CoNiTa (Imma) was studied in EAM (force field), where its Debye temperature ΘD from the average sound velocity equals 334.5 K.
Within DFT (PBEsol), Ru3Ta5 (Cmmm) is found to have a Debye temperature ΘD from the average sound velocity of 336.9 K.
Within DFT (PBEsol), K2Cu2SSe (Amm2) is found to have a Debye temperature ΘD from the average sound velocity of 186.6 K.
Al5As4Sb (I-4m2) was studied in DFT (PBEsol), where its Debye temperature ΘD from the average sound velocity equals 354.5 K.
Within DFT (PBEsol), In4IrRhSr2 (Amm2) is found to have a Debye temperature ΘD from the average sound velocity of 206.0 K.
Within PET-MAD-S 1.6 (machine-learned potential), MgCdO2 (Pmmn) is found to have a Debye temperature ΘD from the average sound velocity of 517.3 K.
BaMgSe2 (Pmmn) was studied in PET-MAD-S 1.6 (machine-learned potential), where its Debye temperature ΘD from the average sound velocity equals 239.3 K.
Within DFT (PBEsol), Na5H4F (R-3m) is found to have a Debye temperature ΘD from the average sound velocity of 496.4 K.
Within DFT (PBEsol), HgSbAs (P3m1) is found to have a Debye temperature ΘD from the average sound velocity of 160.3 K.
Within SOGGA, InMo3 (P4/mmm) is found to have a Debye temperature ΘD from the average sound velocity of 370.1 K.
Within PET-OMat-S (machine-learned potential), AgBSSe (I212121) is found to have a Debye temperature ΘD from the average sound velocity of 292.2 K.
AgBr2Cl4Fr2Sb (I4/mmm) was studied in DFT (PBEsol), where its Debye temperature ΘD from the average sound velocity equals 150.7 K.
Within DFT (PBEsol), Cu2MgRh (P4/mmm) is found to have a Debye temperature ΘD from the average sound velocity of 377.7 K.
MgPt2Y (Fm-3m) was studied in DFT (PBEsol), where its Debye temperature ΘD from the average sound velocity equals 182.6 K.
C3O8Si (C2) was studied in DFT (PBEsol), where its Debye temperature ΘD from the average sound velocity equals 715.8 K.
AuNiSb (F-43m) was studied in DFT (PBEsol), where its Debye temperature ΘD from the average sound velocity equals 179.9 K.